revTPSS predicts that triclinic Cs3Mg3Br5Cl4 in No. 2 (remark: doubtful: it includes the strain energy of another functional's geometry) has a formation energy referenced to the R-3m phases of CsMgCl3 and CsMgBr3 of 4.114 meV per atom.